HSE06 hybrid DFT predicts that the (100) facet of LaRhGa (space group No. 129) (8.6 Å film) has an E_vac − EF of 3.25 eV. DFT (PBEsol) predicts that the (100) facet of RbNa2NiO2 (space group No. 139) (6.9 Å film) has an E_vac − EF of 2.15 eV. DFT-LDA predicts that the (11-20) facet of SrYPt2P2 (space group No. 164) (4.1 Å film) has an E_vac − EF of 3.68 eV. DFT (PBEsol) predicts that a (100) film of BaSr8Ca4 (about 7 Å thick (on the ordered crystal's own axes), with Li for the outermost Ca) has an E_vac − EF of 2.63 eV. DFT (PBEsol) gives the (100) surface of BaPtNiAl5 (space group Imm2) (4.1 Å film) an E_vac − EF of 3.29 eV. rMS-RPBEl predicts that the (100) facet of YAu2Ga2 (space group No. 139) (6.0 Å film) has an E_vac − EF of 3.82 eV. r²SCAN+rVV10 gives the (0001) facet of Mg6Ir2Ag (space group No. 164) (8.5 Å film) an E_vac − EF of 3.36 eV. r2SCAN meta-GGA gives the (010) facet of W2Si3Ge (space group No. 38) (9.1 Å film) an E_vac − EF of 4.36 eV. DFT (PBEsol) gives the (001) surface of SrNbO3 (space group Pnma) (8.5 Å film) an E_vac − EF of 2.91 eV. optB88-vdW gives the (010) facet of IrIn2BiO8 (space group No. 65) (6.9 Å film) (remark: not the ground state) an E_vac − EF of 6.48 eV. MS-B86bl gives the (100) facet of Au3CuIn (space group No. 59) (8.3 Å film) an E_vac − EF of 4.43 eV. DFT (PBEsol) predicts that the (110) facet of Hf2MnRh (space group No. 123) (8.9 Å film) has an E_vac − EF of 4.25 eV. r2SCAN meta-GGA predicts that the (110) facet of RhPtNiAl3 (space group No. 99) (8.3 Å film) has an E_vac − EF of 4.87 eV. DFT-LDA gives the (100) facet of Sc2ZrO (space group No. 65) (4.8 Å film) an E_vac − EF of 2.97 eV. r2SCAN meta-GGA gives the (11-20) facet of Co3CuAl2 (space group No. 156) (3.9 Å film) (remark: doubtful) an E_vac − EF of 4.42 eV. r²SCAN+D3(BJ) predicts that a 2D form of ZrTi2SnSe8 (space group No. 12) (2 layers) has an E_vac − EF of 5.86 eV. r²SCAN+rVV10+SOC predicts that the (001) facet of Rh5CuAl6 (space group No. 71) (6.4 Å film) has an E_vac − EF of 4.89 eV. r2SCAN meta-GGA gives a (110) slab of NbPt4Pd2 (about 11 Å thick (on the ordered crystal's own axes)) an E_vac − EF of 5.08 eV. DFT (PBEsol) predicts that a (110) slab of TiVO4 (about 14 Å thick ({112} on the underlying tetragonal axes), with S for the outermost O) has an E_vac − EF of 5.28 eV. optB88-vdW gives the (110) surface of Ti3RuPd4 (space group P4/mmm) (11.2 Å film) an E_vac − EF of 4.57 eV. r2SCAN meta-GGA predicts that the (10-10) facet of YSc2S3 (space group No. 164) (12.9 Å film) has an E_vac − EF of 3.69 eV. DFT-LDA gives a (101) film of Ti2WSi2 (about 11 Å thick (on the ordered crystal's own axes), with Nb for the outermost Ti) an E_vac − EF of 4.24 eV. HISS gives the (001) facet of Zr8Au (space group No. 139) (8.4 Å film) an E_vac − EF of 3.57 eV. HSE06 hybrid DFT gives the (100) facet of AgCu4 (space group No. 129) (10.8 Å film) an E_vac − EF of 4.24 eV.